First-principles data

- WMoCo6 (space group P-6m2): PET-OMat-S (machine-learned potential) elastic constant C44 115.3 GPa, Poisson's ratio (Hill average) 0.270, longitudinal speed of sound in a polycrystal 6.034 km/s, transverse speed of sound in a polycrystal 3.389 km/s, elastic Debye temperature 497.8 K
- Cu4S2SeTe (space group P3m1): PET-MAD-S 1.6 (machine-learned potential) elastic constant C44 14.02 GPa, Poisson's ratio (Hill average) 0.408, longitudinal speed of sound in a polycrystal 4.239 km/s, transverse speed of sound in a polycrystal 1.670 km/s, elastic Debye temperature 208.9 K
- PdMnSi (space group P-62m): PET-OMat-S (machine-learned potential) elastic constant C44 76.56 GPa, Poisson's ratio (Hill average) 0.344, longitudinal speed of sound in a polycrystal 5.169 km/s, transverse speed of sound in a polycrystal 2.519 km/s, elastic Debye temperature 353.3 K
- ZrZnP (space group P-62m): SevenNet-l3i5 (machine-learned potential) elastic constant C44 28.08 GPa, Poisson's ratio (Hill average) 0.405, longitudinal speed of sound in a polycrystal 5.046 km/s, transverse speed of sound in a polycrystal 2.014 km/s, elastic Debye temperature 266.8 K
- In3GaAl3Sb7 (space group R3m): MACE-MPA-0 (machine-learned potential) elastic constant C44 17.62 GPa
- TiTa3NbC5 (space group R3m): SevenNet-l3i5 (machine-learned potential) elastic constant C44 199.3 GPa, Poisson's ratio (Hill average) 0.266, longitudinal speed of sound in a polycrystal 6.765 km/s, transverse speed of sound in a polycrystal 3.818 km/s, elastic Debye temperature 567.1 K
- In2GaAs3 (space group P3m1): PET-MAD-S 1.6 (machine-learned potential) elastic constant C44 26.06 GPa
- ZrSn4S8Se2 (space group P3m1): PET-MAD-S 1.6+D3(BJ) (machine-learned potential) elastic constant C44 10.16 GPa